Computed values

## Co3Ni (No. 194)
DFT (PBEsol) results
average current spin polarisation with electron–phonon scattering alone: 90 %
largest phonon-limited transport spin polarisation along any direction: 91 %
magnitude of the mean phonon-limited current spin polarization: 90 %
smallest principal value of the phonon-limited resistivity tensor at 300 K: 2.03 micro-ohm cm

## ScTiAs (No. 129), wavelength: 633, thickness: 10
DFT (PBEsol) results
b*: -3
CIELAB chroma C*ab: 5
solar absorptance αs (flat surface): 50 %
T_vis (daylight, 10 nm thick film): 29 %
hyperbolic window width ΔE: 0.00 eV
reflectance difference between polarizations at 633 nm: 4 points

## In4As3Te (No. 121)
DFT (r2SCAN) results
mean atomic volume: 31.6 Å³/atom

## corundum-type Mg4Nb2O9
DFT (r2SCAN) results
magnetic moment: 0.00 Bohr magnetons per atom

## CaZn2 (No. 74), (011) slab
DFT (r2SCAN) results
surface formation energy: 0.70 J/m^2

## Sr2PrSbO6 (No. 14)
hybrid DFT (HSE06) results
remark: 4f levels left out
calculated min. direct gap: 5.72 eV
calculated energy gap including spin-orbit interaction: 5.52 eV

## SrGeTeO6 (No. 149)
an optimally tuned hybrid (PBE-based) results
tuned amount of Fock exchange in the short range: 26.7 %
WF spread Ω for the orbital used to tune the hybrid: 0.89 Å²

## ordered Hf0.5Zr0.5 (No. 187)
the Boltzmann equation for a metal (r²SCAN, scaled by Ziman's formula, with PBEsol's spin-orbit correction) results
phonon contribution to the resistivity at 77 K from Ziman's formula with the r2SCAN functional and any spin-orbit coupling (SOC) correction: 7.54 micro-ohm cm

## Zn2Al2S5 (No. 4)
Boltzmann equation in r²SCAN results
Wigner coherence term as a fraction of the total lattice thermal conductivity at 300 K (r2SCAN, Boltzmann transport): 1.46 %
ratio of maximum to minimum directional lattice thermal conductivity at 300 K from the Boltzmann transport equation with the r2SCAN functional: 1.38
smallest eigenvalue of the κL tensor at 300 K (r2SCAN-BTE): 7.60 W m⁻¹ K⁻¹
mean ratio of phonon line width to phonon frequency at 300 K (DFT-BTE, r2SCAN): 1.13 %
Tr(κL)/3 at 300 K from DFT (r2SCAN) and the Boltzmann transport equation: 8.85 W m⁻¹ K⁻¹
isotropically averaged lattice contribution to the thermal conductivity for a crystallite size of 20 nm at 300 K (DFT, r2SCAN): 1.56 W m⁻¹ K⁻¹

## Ag3BO3 (No. 167), gap: HSE06, wavelength: 589, thickness: 500
r²SCAN with independent particles and HSE06's gap results
spread in the absorption edge across light polarizations: 0.27 eV
linear absorption coefficient at a wavelength of 589 nm: 0.00 per μm
photovoltaic efficiency limit for an absorber thickness of 500 nm: 4.8 %
high-frequency dielectric constant ε∞ in the independent-particle approximation: 4.60

## Na7Cd (No. 225)
DFT (r2SCAN) results
formation energy from the elements: 0.01 eV/atom

## Zr2Zn (No. 139), (102) slab
DFT (r2SCAN) results
WF: 3.74 eV